Calculated properties

| compound | space group | case | method | remark | result |
|---|---|---|---|---|---|
| YScGa4N6 | Cm | -2.4% biaxial strain in the (001) plane | GLLB-SC | - | hole mass (harmonic mean over directions) 1.389 m_e |
| LaTi2SbO6 | Cm | - | WC | - | density of states within about 0.2 eV of the Fermi level 0.126 states/eV per atom |
| Ge3Si5 | Cm | - | r²SCAN | - | lowest optical phonon at the zone centre (negative if imaginary) 87.09 cm⁻¹ |
| MoRu | P-6m2 | - | PBE | doubtful: it includes the strain energy of another functional's geometry | energy relative to the Amm2 structure -98.37 meV/atom |
| InGaAl2N4 | Pm | - | SCAN | - | volume 11.8 Å³ per atom |
| SbTaC2 | R3m | - | LDA | without LO-TO splitting | highest zone-center phonon 740 cm⁻¹ |
| Y2GeSiO7 | Cm | +1.5% uniaxial strain along [001] | SevenNet-0 (machine-learned potential) | - | volume 14.1 Å³ per atom |
| ZnPbO2 | P4mm | - | GLLB-SC | doubtful | hole mass (harmonic mean over directions) 0.839 m_e |